Computed values

magnesium oxide (MgO) (space group #225), Au-on-Mg substitution, charge +2, spin 1/2, about D4h symmetry, nucleus: Mg with 6 O at 2.05 to 2.18 Å, 3.04 Å from the atom with the most spin, mean of 8 alike | r2SCAN on HSE06 geometries (remark: the isotropic part lacks core polarization) | isotropic ²⁵Mg hyperfine coupling a 0.72 MHz | axial ²⁵Mg hyperfine coupling b (A∥ = a + 2b) -0.09 MHz